DFT results

## vacant O site near the boundary between non-crystalline Al2O3 and non-crystalline InGa3Zn2O8, layer: amorphous InGa3Zn2O8, distance from interface 1: 5.0 Å, bonded atoms: 2 Ga + 2 Zn
TASK results
remark: one site in one model; a metastable level in HSE06; includes a wider rearrangement of the stack; the same calculation in HSE06 missed its lab check
thermodynamic transition level ε(+1/0) relative to the valence band maximum of amorphous InGa3Zn2O8: 1.29 eV

## H interstitial near the amorphous HfO2/amorphous InGa3Zn2O8 interface, 1.4 Å from interface 1 in a-InGa3Zn2O8, bonded to 1 O for q = +1 and to 1 In + 1 Zn for q = -1
HSE results
remark: one site in one model; one charge is only metastable; the glass itself may hold the carrier; includes a wider rearrangement of the stack; this method missed its lab check
thermodynamic transition level ε(+1/-1) relative to the valence band maximum of amorphous InGa3Zn2O8: 3.79 eV
separation between the amorphous InGa3Zn2O8 conduction-band edge and the +1/-1 trap level, EC − Et: -0.93 eV
thermodynamic transition level ε(+1/-1) relative to the valence band maximum of amorphous HfO2: 3.27 eV
separation between the amorphous HfO2 conduction-band edge and the +1/-1 trap level, EC − Et: 2.28 eV